| formula | space group | case | theory | remark | result |
|---|---|---|---|---|---|
| NiIr7 | Fm-3m | - | HSE06 | - | density of states within about 0.2 eV of the Fermi level 0.646 states/eV per atom; spin polarisation near the Fermi level -4.98 %; largest spin moment on one atom 1.310 μB |
| TaW3B4 | Pmm2 | - | rev-vdW-DF2 | - | density of states within about 0.2 eV of the Fermi level 0.353 states/eV per atom |
| Ba3SrN4Br2 | P1 | at the lattice parameters of Ba3SrN4I2 | LDA | - | density of states within about 0.2 eV of the Fermi level 0.472 states/eV per atom |
| BaCdCu2P2 | P-3m1 | at the lattice parameters of BaMgCu2P2 | r2SCAN | - | density of states within about 0.2 eV of the Fermi level 0.090 states/eV per atom |
| InGa2BAs4 | R3m | - | v2-sregTM | - | density of states within about 0.2 eV of the Fermi level 0.033 states/eV per atom |
| CoRh2Pt | I-4m2 | - | TPSS | - | density of states within about 0.2 eV of the Fermi level 1.358 states/eV per atom; mean Fermi velocity 3.016 10⁵ m/s; spin polarisation near the Fermi level -20.56 %; largest spin moment on one atom 1.882 μB |
| AgCu2Al | P4/mmm | - | r2SCAN | - | density of states within about 0.2 eV of the Fermi level 0.268 states/eV per atom; mean Fermi velocity 11.25 10⁵ m/s; Drude plasma energy (mean over directions) 8.744 eV; Drude plasma energy (in the basal plane) 8.652 eV; Drude plasma energy (along c) 8.923 eV; resistivity times mean free path, ρλ (mean over directions) 7.845 10⁻¹⁶ Ω m² |
| CoAg2SnTe4 | I-42m | - | r2SCAN | not the ground state | density of states within about 0.2 eV of the Fermi level 0.169 states/eV per atom; spin polarisation near the Fermi level -20.07 %; largest spin moment on one atom 2.308 μB |
| Ti2InC | P63/mmc | +2.4% biaxial strain in the (10-10) plane | r2SCAN | - | density of states within about 0.2 eV of the Fermi level 0.303 states/eV per atom; energy relative to the unstrained cell 15.92 meV/atom; mean in-plane stress, positive in tension 6.780 GPa |
| CaTiCu2 | P4/mmm | - | MS2 | - | density of states within about 0.2 eV of the Fermi level 0.818 states/eV per atom; mean Fermi velocity 2.808 10⁵ m/s; spin polarisation near the Fermi level 21.03 %; largest spin moment on one atom 0.285 μB |
| Y2CoPtB | P4/mmm | -1.5% isotropic strain within the (110) plane | HSE06 | - | density of states within about 0.2 eV of the Fermi level 0.404 states/eV per atom; energy relative to the unstrained cell 5.981 meV/atom; mean in-plane stress, positive in tension -3.482 GPa |
| ordered Nb0.75Ta0.25 | Fm-3m | - | LDA | - | density of states within about 0.2 eV of the Fermi level 1.401 states/eV per atom; mean Fermi velocity 5.442 10⁵ m/s |
| TiVC | P2_1/m | - | PBEsol | - | density of states within about 0.2 eV of the Fermi level 0.767 states/eV per atom; Drude plasma energy (mean over directions) 3.465 eV; resistivity times mean free path, ρλ (mean over directions) 11.22 10⁻¹⁶ Ω m² |
| CaYAu2Ge2 | P-3m1 | - | HSE06 | - | density of states within about 0.2 eV of the Fermi level 0.440 states/eV per atom; shear modulus (Hill average) 38.84 GPa; Young's modulus (Hill average) 98.81 GPa; elastic constant C11 165.6 GPa; elastic constant C12 61.85 GPa; elastic constant C13 50.07 GPa |
| ordered Sn0.375Si0.125Ge0.5 | Cm | - | r²SCAN-L | - | density of states within about 0.2 eV of the Fermi level 0.078 states/eV per atom |
| Ta3Mo5 | Amm2 | - | r2SCAN | - | density of states within about 0.2 eV of the Fermi level 0.525 states/eV per atom |
| AgZrZn2 | Amm2 | - | BEEF-vdW | - | density of states within about 0.2 eV of the Fermi level 0.545 states/eV per atom; mean Fermi velocity 4.564 10⁵ m/s |
| W2RuNi | P4/mmm | - | r²SCAN+rVV10 | - | density of states within about 0.2 eV of the Fermi level 0.516 states/eV per atom; mean Fermi velocity 5.350 10⁵ m/s |
| Ta2Fe3Mn | R-3m | - | PBEsol+SOC | - | density of states within about 0.2 eV of the Fermi level 1.254 states/eV per atom; largest spin moment on one atom 1.657 μB; largest orbital moment on one atom, in size 0.073 μB |
| Li2Hg2PSb | R3m | uniaxial [1-100] strain of -1.5% | rSCAN | - | density of states within about 0.2 eV of the Fermi level 0.065 states/eV per atom |
| InAl2NAs2 | P3m1 | - | PBEsol | - | density of states within about 0.2 eV of the Fermi level 0.121 states/eV per atom; elastic constant C11 70.66 GPa; elastic constant C12 88.56 GPa; elastic constant C13 54.42 GPa; elastic constant C33 177.3 GPa; elastic constant C44 27.00 GPa |
| MgLa2FeSe6 | R-3 | - | HSE06 | - | density of states within about 0.2 eV of the Fermi level 0.183 states/eV per atom; spin polarisation near the Fermi level -17.37 %; largest spin moment on one atom 1.426 μB |
| TiPtCu | P-6m2 | - | BLYP | - | density of states within about 0.2 eV of the Fermi level 1.057 states/eV per atom; mean Fermi velocity 3.857 10⁵ m/s |
| CaAg2Ge2 | I4/mmm | +2% [110] uniaxial strain, lateral dimensions fixed | OFR2 | - | density of states within about 0.2 eV of the Fermi level 0.295 states/eV per atom; energy relative to the unstrained cell 1.662 meV/atom; uniaxial stress, positive in tension 1.742 GPa |
| Fr2ZnF5 | P4/mmm | - | optB88-vdW | doubtful: the average over energy may be far from the value at the Fermi level itself, and can even change the other way | density of states within about 0.2 eV of the Fermi level 0.896 states/eV per atom |
| HfNbP2 | R3m | - | HSE06 | - | density of states within about 0.2 eV of the Fermi level 0.488 states/eV per atom; mean Fermi velocity 4.812 10⁵ m/s |
| WRu4Al3 | I4/mmm | -2.25% [100] uniaxial strain, lateral dimensions fixed | HSE06 | - | density of states within about 0.2 eV of the Fermi level 0.199 states/eV per atom; uniaxial stress, positive in tension -11.20 GPa |
| MnCo | Pmma | +0.5% isotropic strain within the (001) plane | mBEEF | - | density of states within about 0.2 eV of the Fermi level 0.782 states/eV per atom; mean Fermi velocity 3.302 10⁵ m/s; energy relative to the unstrained cell 0.817 meV/atom; mean in-plane stress, positive in tension 2.969 GPa |
| MoPt2-type VPt2 | - | -1.5% isotropic strain within the (010) plane | r2SCAN | - | density of states within about 0.2 eV of the Fermi level 0.623 states/eV per atom; mean Fermi velocity 5.188 10⁵ m/s; energy relative to the unstrained cell 7.053 meV/atom; mean in-plane stress, positive in tension -5.321 GPa |
| HfIn2Zn | I-4m2 | - | r²SCAN+SOC | - | density of states within about 0.2 eV of the Fermi level 0.599 states/eV per atom; mean Fermi velocity 5.434 10⁵ m/s |
| LaCu2Ge2 | I4/mmm | - | r2SCAN | - | density of states within about 0.2 eV of the Fermi level 0.277 states/eV per atom; Drude plasma energy (mean over directions) 4.995 eV; Drude plasma energy (in the basal plane) 4.903 eV; Drude plasma energy (along c) 5.174 eV; resistivity times mean free path, ρλ (mean over directions) 15.63 10⁻¹⁶ Ω m²; resistivity times mean free path, ρλ (in the basal plane) 16.96 10⁻¹⁶ Ω m² |
| AgZnGe | F-43m | - | vdW-DF3-opt1 | - | density of states within about 0.2 eV of the Fermi level 0.340 states/eV per atom; mean Fermi velocity 10.71 10⁵ m/s |